Simulation summary

With PET-OMat-S (machine-learned potential), we obtain for Ta3RhPt2 intermetallic (#123) a heat of formation of -0.6 eV per atom.

With DFT (PBEsol), we obtain for nickel bismuth selenide (NiBiSe) (#31) a heat of formation of -0.3 eV per atom.

Calculations on Ti2NbSiC4 (#156) with WC yield a heat of formation of -0.1 eV per atom.

With DFT (PBEsol), we obtain for ordered SrSe0.75Te0.25 (#139) a heat of formation of -2.0 eV per atom.

With r2SCAN+rVV10, we obtain for AlIn3GeO8 (Cm) a heat of formation of -2.0 eV per atom.

Calculations on Sc2O2IBr (C2/m) with DFT-LDA (remark: doubtful: it includes the strain energy of another functional's geometry) yield a heat of formation of -3.0 eV per atom.

With DFT (PBEsol), we obtain for Co2B (I4/mcm) a heat of formation of -0.3 eV per atom.

With SG4, we obtain for Zn3InAl intermetallic (#186) a heat of formation of 0.1 eV per atom.

With BEEF-vdW, we obtain for RbNa2Bi intermetallic (#225) a heat of formation of -0.4 eV per atom.

With rMS-RPBEl, we obtain for Pt2AuZn (Pmm2) a heat of formation of -0.2 eV per atom.

With OFR2, we obtain for W4SiC3 (#42) a heat of formation of 0.1 eV per atom.

Calculations on YCu3B2 (P6/mmm) with AM05 (remark: doubtful: it includes the strain energy of another functional's geometry) yield a heat of formation of 0.0 eV per atom.

Calculations on La4Ag3Zn (P4/mmm) with rev-vdW-DF2 yield a heat of formation of -0.3 eV per atom.

Calculations on CsLiCdO2 (P3m1) with r2SCAN meta-GGA yield a heat of formation of -1.4 eV per atom.

With mBEEF, we obtain for Ca3CoC4 (C2/m) a heat of formation of -0.1 eV per atom.

Calculations on LuHCl (#166) with r2SCAN meta-GGA (remark: doubtful: it includes the strain energy of another functional's geometry) yield a heat of formation of -1.6 eV per atom.

Calculations on barium strontium iodide (BaSr2I6) (#166) with r2SCAN meta-GGA (remark: doubtful: it includes the strain energy of another functional's geometry) yield a heat of formation of -2.1 eV per atom.

With MACE-MPA-0 (machine-learned potential), we obtain for Mn2Fe4Al5Sn intermetallic (#44) a heat of formation of -0.1 eV per atom.

With TM, we obtain for cesium copper arsenide (Cs3Cu3As2) (#166) a heat of formation of -0.2 eV per atom.

With vdW-DF2, we obtain for Ta2CrMn3 intermetallic (#166) a heat of formation of -0.2 eV per atom.

Calculations on GaAsS4 (#82) with PET-MAD-S 1.6+D3(BJ) (machine-learned potential) yield a heat of formation of -0.4 eV per atom.

With PET-OMat-S (machine-learned potential), we obtain for Ga2S2Te (Cc) a heat of formation of -0.5 eV per atom.

With MS2, we obtain for Sr2SeH2 (#139) a heat of formation of -1.2 eV per atom.

With rMS-RPBEl, we obtain for yttrium indium nitride (Y3InN) (#221) a heat of formation of -1.0 eV per atom.

Calculations on AgIn3P2Se2 (P-4m2) with DFT-LDA yield a heat of formation of -0.3 eV per atom.

With PET-OMAD-S (machine-learned potential), we obtain for calcium gallium aluminum sulfide (CaGaAlS4) (#125) a heat of formation of -1.3 eV per atom.

With MS0, we obtain for potassium silver aluminum fluoride (KAg2AlF6) (#225) a heat of formation of -2.3 eV per atom.

Calculations on lanthanum aluminum chloride (LaAlCl6) (#225) with AM05 yield a heat of formation of -1.8 eV per atom.

Calculations on Sc4Ga3N7 (R3m) with r2SCAN+rVV10 yield a heat of formation of -1.4 eV per atom.

Calculations on Cs3BS2O (Pm) with r2SCAN+D3(BJ) yield a heat of formation of -1.5 eV per atom.

Calculations on Rh2CoAl4 intermetallic (#166) with DFT (PBEsol) yield a heat of formation of -0.8 eV per atom.

With WC, we obtain for Ti3In2 (R-3m) a heat of formation of -0.2 eV per atom.